Simulation summary

| Crystal | Symmetry | Case | Functional | Result |
|---|---|---|---|---|
| C2H6B2F2 | P-1 | (01-1) surface | r²SCAN+D4 | surface energy γ 0.09 J/m2 |
| S₃Sc₃Se | Cc | - | r2SCAN meta-GGA | density ρ 3.56 g/cm³; E_hull (compound itself excluded from the hull) 11 meV/atom; cohesive energy per atom 5.49 eV atom⁻¹; N(E_F) 0.37 per eV per atom |
| B₄TbV | Cmmm | - | r2SCAN meta-GGA | phonon-limited resistivity at 300 K along the most conductive direction (r2SCAN) 24.70 μΩ-cm; resistivity anisotropy ρ_max/ρ_min (r2SCAN) 1.39; r2SCAN electron-phonon resistivity at 77 K in the Ziman approximation 2.14 μΩ-cm; phonon-limited TCR at 300 K 0.479 % per K; τ_Drude (300 K, r2SCAN) 31.2 fs; r2SCAN plasma frequency 2.28 eV |
| CaFe₂Na₃O₁₂P₃ | R3̄c | - | r²SCAN+U | max. atomic moment 3.48 Bohr magnetons; spontaneous magnetization 0.00 T; energy advantage of parallel spin alignment over the best alternative arrangement -5 meV per magnetic atom |
| Au₂CuTaTe₄ | P4̄2m | temperature: 600, bands: hse06, carriers: holes, doping: 19 | AMSET without the carriers' screening of phonons (r²SCAN's bands fitted to HSE06's, with spin-orbit coupling) | AMSET hole drift mobility at T = 600 K 128 cm2/V·s; hole drift mobility along the second-best axis at T = 600 K from AMSET 180 cm2/V·s; fraction of hole scattering due to polar phonons in the pure crystal at 600 K 90 %; polar optical phonon scattering rate of holes in the pure crystal at 600 K 29.0 per ps; hole mobility at p = 10¹⁹ cm⁻³ and 600 K (AMSET) 81 cm2/V·s; AMSET-predicted p-type electrical conductivity at a carrier density of 10¹⁹ cm⁻³ and T = 600 K 130 S/cm |
| Ga₂O₉Sc₄ | Cmc2₁ | wavelength: 213, thickness: 1200, diameter: 40, bias: 3, gap: HSE06, bands: semilocal | a photodiode's simulation (drift-diffusion, with HSE06's gap and AMSET on r²SCAN's bands) | photodiode cut-off frequency 9.89 GHz; quantum efficiency at a wavelength of 213 nm 100 %; efficiency-bandwidth product 9.85 GHz; saturation photocurrent per unit area 2896.0 A/cm² |
| BaF₅Sb | Pbcm | - | r²SCAN+rVV10 | calculated band gap 5.18 eV |
| InSSe₂Zr | P3̄m1 | - | r²SCAN+D3 | E_form -1.22 eV atom⁻¹ |
| K2NaSbSeS3 | Cmc21 | - | r2SCAN meta-GGA | ε_inf 4.14 |
| Bi₂Mg₂Te₅ | P3̄m1 | pair: Bi Mg | PET-MAD, in a cluster expansion on structures that the potential relaxed and DFT didn't | anti-site defect concentration at T = 1000 K (MLIP-trained CE) 17.8 %; ordering energy from an MLIP-based cluster expansion 38 meV/atom |
| Ti2InC | P63/mmc | - | r2SCAN meta-GGA | shear modulus 107 GPa; Young's modulus E 254 GPa |
| As₄Ga₂HgSi | I4̄ | (102) surface | r2SCAN meta-GGA | surface energy γ 0.57 J/m2 |